Simulation summary

crystal & space group & system & functional & result \\
\hline
ZrTaCoSi2 & I-4m2 & -1% (001) biaxial strain & PBE & V/N 16 A^3/atom \\
CoW2Ge3Si3 & I4mm & - & PET-OMat-S (machine-learned potential) & lowest Γ-point phonon frequency excluding acoustic modes (imaginary reported as negative) 59.60 1/cm \\